At the HSE06 (partly with r2SCAN force constants) + T-matrix and Boltzmann transport level, a $\mathrm{C_{As}}$ center in AlAs (charge -1, no free-carrier scattering, 1e20 defects/cm³) (remark: the same calculation in r2SCAN missed its lab check on dopants that give free carriers; the defect's scattering is probably a little low) shows a lattice thermal conductivity at 200 K of 66.5 W/(m K), a lattice thermal conductivity at 400 K of 37.4 W/(m K) and a lattice thermal conductivity at 600 K of 26.4 W/(m K).

At the DD-PBE0 level, O vacancy in amorphous Ga–Zn–O with a cation ratio Ga:Zn of 1:5 (28 sampled sites that can trap electrons, Fermi level at the conduction band minimum) (remark: a learned potential made the glass; not checked against measurements) shows a share of sites whose stable charge is 0 of 100 %.

At the r²SCAN level, S substituting for Sb at an intrinsic stacking fault (ISF) on (111) in GaSb (F$\bar{4}$3m, No. 216) (charge +1) (remark: not checked against measurements) shows a segregation energy (on the site nearest the fault plane, negative if bound, from the side of the polar fault on which the guest's energy is lower) of -0.006 eV.

At the rev-vdW-DF2 level, subsurface interstitial H under the Ru(0001) surface (1.7 H atoms/nm², most stable site up to 2.15 Å deep) (remark: this method missed its lab check on pure metals) shows an absorption energy (H taken from gaseous ½ H2, negative if exothermic) of 0.46 eV and an energy relative to H on the surface of 1.07 eV.

At the PBE0-D3(BJ)/SMD//B3LYP-D4 level, splitting of Si(CH$_3$)$_3$–OH (a cluster mimicking low-k organosilica) at the Si–O bond by F⁻ in water (3 further explicit waters, etchant at 1 mol/L, associative path) (remark: this method missed its lab check) shows a Gibbs energy barrier at 25 °C (largest rise from the reactants or any minimum reached first) of 98.6 kJ/mol and a log10 of the Eyring rate per bond in s⁻¹ (25 °C, 1 mol/L of etchant) of -4.5.

According to PBE0-D3(BJ)//ωB97X-D3(BJ), gaseous ZnMe(OAc) (name: (acetato)(methyl)zinc) (remark: not checked against measurements) has a vertical ionization energy of 9.98 eV and an adiabatic ionization energy of 9.47 eV.

At the harmonic transition-state theory on RPBE//rev-vdW-DF2 level, the dissociation of adsorbed H$_2$ into 2 H adatoms on Mo(110) at a Cp coverage of 2.3 nm⁻² (1.75 nm² cell) (remark: an adsorbed state may be short-lived) shows a log10 of the forward rate constant in s⁻¹ (200 °C) of 13.0, a log10 of the forward rate constant in s⁻¹ (300 °C) of 13.1 and a log10 of the forward rate constant in s⁻¹ (400 °C) of 13.1.

According to r²SCAN, H_i at the Lomer dislocation in Si (Fd$\bar{3}$m, No. 227) (Burgers vector 1/2⟨110⟩, line along ⟨110⟩, glide plane (001), core structure: 5/7 ring, one defect per 15.4 Å of line) (remark: the crystal between the cell's cores is strongly sheared) has a distance from H to its nearest atom (in the bulk, charge +1) of 1.59 Å and a Löwdin charge of H (in the bulk, charge +1) of -0.11 e.

At the RPBE on rescaled r2SCAN geometries level, a freestanding (110) thin film (t = 0.68 nm) of WSi$_2$ (I4/mmm, No. 139) (3 atomic layers, with 5.6 Cl atoms/nm² adsorbed in an ordered layer on the top face, 300 K, current along [1-1-1]) (remark: not checked against measurements) shows a ballistic conductance per width (Fermi level shifted by -0.2 eV) of 3.67 G₀/nm, a ballistic conductance per width (Fermi level shifted by -0.1 eV) of 5.29 G₀/nm, a ballistic conductance per width (Fermi level shifted by +0.1 eV) of 4.57 G₀/nm and a ballistic conductance per width (Fermi level shifted by +0.2 eV) of 3.80 G₀/nm.

According to PBE0-D3(BJ) on r2SCAN+rVV10 geometries, the reaction Si-N + HF → Si-F + H-N of one molecule with one Si-N bond in a-SiOCN (11 at.% H, Si$_{40}$O$_{40}$N$_{18}$C$_{10}$H$_{14}$ supercell) (at one 1.72 Å bond picked as typical, with the attacked Si bonded to 2 O and 2 N, and the leaving N to 3 Si at angles of 122° and 127° to the bond) (remark: not checked against measurements; the glass is a bond-switching model) has an energy of the molecule beside the bond before it reacts (relative to the free gas and the empty glass) of -0.31 eV.

At the RPBE//rev-vdW-DF2 level, the surface reaction CHOH_ads → COH_ads + H_ads on CoSi$_2$(110), Co/Si termination (remark: not checked against measurements) shows a reaction energy (each species adsorbed separately) of 0.47 eV.

According to RPBE on rescaled r2SCAN geometries, a $\mathrm{I_{i}}$ center in Al$_3$Sc (Pm$\bar{3}$m, No. 221) (most stable site, I takes a site of Al and pushes that atom out, I next to 10 Al and 4 Sc, host Al displaced off the lattice sites, I taken from HI with release of H2) (remark: not checked against measurements; the small cell strains the interstitial, raising its energy) has a solution energy (without zero-point energy) of 5.44 eV and a solution energy (with zero-point energy from r2SCAN) of 5.46 eV.

At the r2SCAN+rVV10 level, a surface Ti atom (bonded to 2 H and 8 Si, and to C of the adsorbate; level with the adsorbate-free surface's top heavy atom) beside reacted Sn(NMe2)4 (split into C2H6NSn (on Si and Ti), 2 × C2H6N (on Ti) and C2H6N (on Si)) on bare C54-TiSi2(001) (coverage 0.64 per nm²) (remark: the thin slab distorts; the surface is metastable, as it has a lower form; other products may be lower) shows a shortest bond length Ti-H of 2.13 Å, a longest bond length Ti-H of 2.20 Å, a shortest bond length Ti-Si of 2.58 Å, a longest bond length Ti-Si of 2.86 Å and a bond length Ti-C (to the adsorbate) of 2.61 Å.

According to PBEsol on r2SCAN geometries, dissolved Ru in V2N (P-31m) (rich limits set by the pure elements or spontaneous vacancies, ignoring other compounds) (remark: the same calculation in r2SCAN missed its lab check; this route is in doubt) has an equilibrium activation energy of diffusion by V vacancies, from its most stable site (V-rich) of 5.38 eV and an equilibrium activation energy of diffusion by V vacancies, from its most stable site (N-rich) of 3.69 eV.

According to scalar-relativistic LDA, the C–Tc pair (neutral atoms, isolated) (lowest electronic state found, relative to the separate atoms) (remark: not checked against measurements) has an interaction energy (0.15 Å apart) of 8525.3 eV, an interaction energy (0.2 Å apart) of 5011.4 eV, an interaction energy (0.25 Å apart) of 3206.9 eV, an interaction energy (0.3 Å apart) of 2112.4 eV, an interaction energy (0.35 Å apart) of 1433.9 eV and an interaction energy (0.4 Å apart) of 1004.0 eV.

According to scalar-relativistic CCSD(T), the Zn–Ir pair (neutral atoms, isolated) (lowest electronic state found, head-on collision, by centre-of-mass energy) (remark: not checked against measurements; lacks spin-orbit coupling, which matters here) has a distance of closest approach (at 100 eV) of 1.112 Å.

At the scalar-relativistic PBE0 level, the Ti–Nb pair (neutral atoms, isolated) (lowest electronic state found, head-on collision, by centre-of-mass energy) (remark: not checked against measurements) shows a distance of closest approach (at 1 eV) of 1.607 Å, a distance of closest approach (at 3 eV) of 1.545 Å, a distance of closest approach (at 10 eV) of 1.416 Å, a distance of closest approach (at 30 eV) of 1.244 Å, a distance of closest approach (at 100 eV) of 1.016 Å and a distance of closest approach (at 300 eV) of 0.802 Å.

At the HSE level, V_O–N complex near the a-HfO$_2$/a-InGaZn$_4$O$_7$ interface (0.9 Å into the amorphous InGaZn4O7 from interface 2) (remark: one site in one model) shows a net spin moment (charge state +3) of 0.00 μB, a length of the N atom's shortest bond, to O (charge state +3) of 1.412 Å and an intrinsic atomic orbital (IAO) charge of the N atom (charge state +3) of -0.25 e.

According to CCSD(T)//ωB97X-D3(BJ), the gas-phase dissociative ionization e⁻ + BH2(vinyl) → BH(vinyl) + H⁺ + 2 e⁻ (remark: not checked against measurements) has a thermochemical threshold energy at 0 K of 18.04 eV.

At the RPBE//r2SCAN+rVV10 level, the reaction Ba* + 2 F* + 2 Sn(acac)2(g) → Ba vacancy + Ba(acac)2(g) + 2 SnF(acac)(g) at a top Ba atom (originally bonded to 7 F) on BaF$_2$ (111) (1.48 nm² cell) (remark: r2SCAN+rVV10 missed its lab check on which materials etch) shows an overall reaction energy per atom removed of 2.96 eV.

According to GGA-PBEsol, charge-compensated Co-doped tetragonal Hf$_{0.5}$Zr$_{0.5}$O$_2$ (P42/nmc) with Co on 9.38% of cation sites and vacancies on 4.69% of O sites (stress-free, one quasi-random Zr15Hf14Co3O61 cell) (remark: the same calculation in r2SCAN+rVV10 missed its lab check) has an energy relative to the polar Pca21 phase of -27.8 meV per formula unit.

At the ωB97M-V//ωB97X-D3(BJ) level, the gas-phase dissociative electron attachment e⁻ + PO(OMe)2 → P(OMe)2⁻ + O (remark: not checked against measurements) shows a thermochemical threshold energy at 0 K of 4.74 eV.

According to r2SCAN+rVV10, a Pca2_1 ZrO$_2$ (111) slab in vacuum (8 cation layers) (polar axis c, with 4 H2O taken up on each face and 1 × (H⁺ taken off on the positive face and H⁺ added on the negative face) per 46 Å² cell) (remark: not checked against measurements) has a change from the bulk in the spacing between cation layers 7 and 8 (counted from the polarization's positive face) of -0.3 %.

At the r2SCAN+rVV10 level, Zr solute at the Cu(111)∥BLG coincidence-lattice interface (one solute atom per 0.66 nm², matched at 12:13 surface cells, rotated by 16.1°, graphene strained by -1.5% and -1.5%) (remark: not checked against measurements; an idealized interface, with no sites tried inside the graphene) shows a free-surface segregation energy from a substitutional site in bulk Cu (negative if bound) (solute on the graphene fracture surface) of 3.78 eV.